1. monetite (dibasic calcium phosphate) (space group P1): r²SCAN electron density of states mass 0.54 m_e, effective density of conduction states at 300 K 9.9e+18 per cm³, distance to the next conduction band 1.18 eV, hole mass 17 m_e, hole density of states mass 14 m_e, effective density of valence states at 300 K 1.4e+21 per cm³